Computed values

HSE06 ΔSCF on r2SCAN+rVV10 geometries run on fluorinated monoclinic HfO2(-111), with 18.3 F per nm², F atom (bonded to Mo, and to Hf of the surface) of intact adsorbed MoF6, coverage 0.76 per nm² (remark: its lab check passed, but had no case like this; the surface is metastable, as it has a lower form; a bond of the surface opens) finished: F 1s core-level binding energy (CLBE, from the surface's pre-adsorption vacuum level, aligned to one measured peak) = 693.24 eV
PBEsol ΔSCF on r2SCAN+rVV10 geometries run on bare, unpassivated (-111) surface of the monoclinic polymorph of ZrO2, F atom (bonded to Si; F-Si 1.63 Å) of intact adsorbed SiF4, surface concentration Γ = 0.75 nm⁻² (remark: its lab check passed, but had no case like this; at best metastable, as a reacted form is lower) finished: F 1s core-level binding energy (CLBE, from the surface's pre-adsorption vacuum level, aligned to one measured peak) = 690.47 eV